DFT results

DFT (r2SCAN) predicts that Sn(Ga)–V(Ga) in wurtzite gallium nitride (net spin 1 μB at charge -1 and 0 μB at charge -2) (remark: this method missed its lab check) has a transition level ε(−/2−) measured from the VBM of 1.43 eV and a transition level ε(−/2−) measured down from the CBM of 0.93 eV.